DFT results

[DFT-r2SCAN] Ta₈MoGa₂Sn (#131): average volume per atom = 17.4 A^3/atom
[DFT-r2SCAN] MoTe (#176): bulk modulus K = 19 GPa